At the DFT-PBEsol level, a Zn-on-Ni substitution (11-fold site) in As₄CaNi₆ [P6̄m2] (1 of 18 replaced) shows a substitution energy E_sub of 0.86 eV.
According to GAM, SbY₂ [P4/nmm] has a density of states within about 0.2 eV of the Fermi energy of 0.782 states/eV per atom.
According to TASK, N₂S₂Sr₅ [C2/m] has a directional harmonic mean hole mass ⟨1/m_h*⟩⁻¹ of 2.575 m0.
According to PET-OMat-S (machine-learned potential), the (010) facet of AsSb₃Sc₆Se₂ [C2/m] (11.8 Å thick film) has an E_surf of 0.83 J/m².
According to SOGGA, a C-on-N substitution in N₂TeU₂ [I4/mmm] (1 of 10 replaced) has a density of states within about 0.4 eV of the Fermi energy of 1.588 states/eV per atom, a spin polarisation in the vicinity of the Fermi level of 86.84 %, a net magnetic moment of the simulation cell (spin only) of 18.96 Bohr magnetons and a maximum site-projected spin moment of 1.861 Bohr magnetons.
According to DFT-PBEsol, MoNi₂Pt [I4̄m2] has a lowest ω_opt(Γ) (< 0 if imaginary) of 159.8 cm^-1.
At the DFT (LDA) level, the (100) facet of Ga₅Hf₂ [P4/mbm] (9.3 Å thick film) shows a density of states within about 0.2 eV of the Fermi energy of 0.730 states/eV per atom.
According to DFT-HSE06, a neutral vacancy on the O sublattice (site 1 of 6) in CdO₃Zn₂ [Pm] (24 atoms/cell) has a calculated largest energy gap near the Fermi level of 1.929 eV and a calculated HOMO-LUMO energy gap ΔE_HL of 1.929 eV.
According to HISS, the (100) facet of GeSi₅VW₂ [Fmm2] (4.5 Å thick film) has a calculated band-gap energy of 0.00 eV.
At the DFT-PBEsol level, a neutral Si-on-Ni antisite (site 2 of 5) in CoNi5Si6 [Pmm2] (48-atom cell) shows a density of states within about 0.4 eV of the Fermi energy of 0.332 states/eV per atom.
At the DFT-PBEsol level, ordered Zr₃Se₁.₅S₀.₅ [Amm2] shows a polycrystalline shear modulus in the Voigt-Reuss-Hill approximation of 54.26 GPa, a Young's modulus (Voigt–Reuss–Hill average) of 133.4 GPa, a highest phonon frequency at q = 0 for the cell used in the calculation of 290.0 cm^-1, a Zr₃Se₂–Zr₃S₂ mixing energy (I4/mmm endmembers as reference) of 9.196 meV atom⁻¹, a Poisson's ratio ν_H in the Hill approximation of 0.230 and a polycrystalline P-wave velocity of 4.817 km/s.
At the SevenNet-l3i5 (machine-learned potential) level, a neutral Ca vacancy in CaPt3P [C2/m] (30-atom cell, from the pure elements) shows a ΔE_f of 4.19 eV.